DFT results

Ga8BiAs7 in F-43m, no. 216 was studied in HSE06, where its calculated SOC-corrected band gap equals 0.25 eV.
Within r2SCANh, Ba24AgN8F23 in P1, no. 1 is found to have a calculated SOC-corrected band gap of 1.87 eV, a density ρ of 5.10 g/cm^3 and a formation energy with respect to competing phases of 64 meV per atom.
K12Ti12TeS29 in C2, no. 5 was studied in r2SCANh, where its calculated SOC-corrected band gap equals 1.92 eV, its density ρ equals 2.63 g/cm^3 and its formation energy with respect to competing phases equals 39 meV per atom.
Within HSE06, Hf3Ge2SiO12 in C2/c, no. 15 is found to have a calculated SOC-corrected band gap of 6.31 eV.
Within HSEsol, Ag16PbMg8Si7Se32 in P-42m, no. 111 is found to have a calculated SOC-corrected band gap of 1.17 eV, a density ρ of 5.07 g/cm^3 and a formation energy with respect to competing phases of 45 meV per atom.
Within HSE06, Sr5Ru3H16 in R3m, no. 160 is found to have a calculated SOC-corrected band gap of 2.52 eV.
SrGe3SiO9 in P3 was studied in HSE06, where its calculated SOC-corrected band gap equals 5.33 eV and its formation energy with respect to competing phases equals 13 meV per atom.
Within r2SCANh, Sr32Ge7RuN32 in C2, no. 5 is found to have a calculated SOC-corrected band gap of 0.66 eV.
Mg2Cd5Be3S10 in I-4, no. 82 was studied in HSE06, where its calculated SOC-corrected band gap equals 3.33 eV, its density ρ equals 3.80 g/cm^3 and its formation energy with respect to competing phases equals 46 meV per atom.
AgZn7Al7GeP8S8 in R3m, no. 160 was studied in r2SCANh, where its calculated SOC-corrected band gap equals 1.56 eV and its formation energy with respect to competing phases equals 32 meV per atom.
Mg47Zn6SnN36 in Cm, no. 8 was studied in HSE06, where its calculated SOC-corrected band gap equals 1.05 eV.
Ca8HgGe15O40 in Pm, no. 6 was studied in r2SCANh, where its calculated SOC-corrected band gap equals 2.43 eV, its density ρ equals 5.34 g/cm^3 and its formation energy with respect to competing phases equals 28 meV per atom.